DFT results

[r2SCAN+rVV10] KRaBaPt (P3m1, no. 156): crystallographic density Dx = 4.70 g/cm³, energy relative to competing phases = 8 meV atom⁻¹, energy of cohesion = 3.20 eV/atom, DOS at the Fermi level = 0.54 per eV per atom
[NEVPT2] Ba2ScGaO5 (Imma, no. 74): E(⁴T_2) of Cr³⁺ = 1.69 eV, Cr³⁺ ⁴T1(F) band energy = 2.71 eV
[r2SCAN] PdPtCu (P3m1, no. 156): shear modulus μ = 68 GPa, Young's modulus = 185 GPa
[r2SCAN+rVV10] ScAg4 (I4/m, no. 87), (110) facet: surface formation energy = 1.62 J m⁻²